DFT results

Compound & Symmetry & System & Theory & Highest spin moment of any atom [Bohr magnetons] & Highest Γ-point phonon frequency of the simulation cell [1/cm] & Strain-induced change in total energy [meV/atom] & Shearing stress [GPa] \\
\hline
VCl2 & C2/m & +4.5% shear strain between [010] and [001] & DFT (LDA) & 2.353 & 351.3 & 1.476 & 0.565 \\